Computed values

Compound; Symmetry; Theory; Shear modulus μ [GPa]; E [GPa]
ScPt2Al; Fm-3m; r2SCAN; 15; 44